Computed values

crystal & space group & system & method & remark & result \\
\hline
Sr2ZrSnO6 & C2/m, No. 12 & - & DD-r2SCANH & - & calculated direct band gap 7.001 eV \\
InAlAsBi & Pmmn & - & r2SCAN & doubtful: the cells may differ in a second way, such as a distortion that only some of them made, so their differences needn't come from the stated change & DOS within ~0.2 eV of E_F 0.308 states/eV per atom \\
Cs3At2IBr3Cl3 & Cm, No. 8 & - & PET-MAD-S 1.6+D3(BJ) (machine-learned potential) & - & bulk modulus K 11 GPa \\
CsRbH4N2 & Pm, No. 6 & - & LDA & - & volume per atom 14.9 Å^3/atom \\
GaInAsSb & P3m1, No. 156 & - & PET-MAD-S 1.6 (machine-learned potential) & - & lowest zone-centre optic mode frequency (negative when imaginary) 26.46 cm⁻¹ \\
FePtNi2 & F222, No. 22 & - & HSE06 & - & volume per atom 12.7 Å^3/atom \\
Ti3Mn2Fe & P4/mmm, No. 123 & +3% biaxial strain in the (001) plane, other dimensions held & PBEsol & without LO-TO splitting & highest-frequency Γ mode without LO–TO splitting 317 cm⁻¹ \\
Bi2S2Te & I4/mmm, No. 139 & - & SG4 & - & DOS within ~0.2 eV of E_F 0.306 states/eV per atom \\
RhNiAl2 & P4/mmm, No. 123 & - & r2SCAN & - & product of resistivity and electron mean free path in the ab plane 11.56 10⁻¹⁶ Ω m²; (ρλ)_c 10.30 10⁻¹⁶ Ω m² \\
Co3NiMn4 & Im-3m & - & LDA & - & ΔE_f 0.18 eV per atom \\
LaYSn2 & Amm2 & - & PBEsol & - & ΔE_f -0.82 eV per atom \\
Cs2AgInCl6 double perovskite & - & on the lattice of Cs2AgBiCl6 & PBEsol & - & mean NN distance 2.830 Å; mean In-site bond distance (CN = 6) 2.569 Å \\